Calculated properties

Cu8Mn7PdO16 in P-1, no. 2 / r2SCAN+U / density: 5.57 g/cm³ / energy above competing phases: 35 meV/atom
Rb2Zn3GeP4 in C222, no. 21 / r2SCAN+rVV10 / formation energy: -0.4 eV/atom
Cs2AgNdBr6 in Fm-3m, no. 225 / HSEsol / formation energy: -1.7 eV/atom
NbB3 in C2/c, no. 15 / r²SCAN / magnetic moment: 0.0 μB/atom
Zr5InPb3 in P63/mcm, no. 193 / r²SCAN / elongation of the equilibrium shape: 1.03 / flatness of the equilibrium shape: 1 / share of the equilibrium shape on its main form of face: 44 % / mean surface energy of the equilibrium shape: 1.30 J/m² / formation energy of a 5 nm particle: -0.176 eV per atom / sphericity of the equilibrium shape: 0.94
Mg8Hg7CdSi16As32 in I-4, no. 82 / r2SCANh / computed band gap: 1.7 eV
ScAuSi in P-6m2 / r2SCAN+rVV10 / magnetic moment: 0.0 μB/atom
HgCdSeS in R3m, no. 160, interstitial zinc / the study of a defect (r2SCAN, against HSE06's band edges) / defect's formation energy in mid-gap, under the growth that favours it: 0.56 eV / interstitial's formation energy in mid-gap, from its element: -0.79 eV